At the rev-vdW-DF2//r²SCAN+rVV10 level, the removal of one surface atom as GeBr(g) on Ge(100)-(2×1):H (one H on each dimer atom) with 0.8 H per nm² replaced by Br (1.28 nm² surface cell) (remark: not checked against measurements; an upper bound) shows an energy cost of removal at the easiest site found, with any ligands abstracted from the surface of 4.47 eV.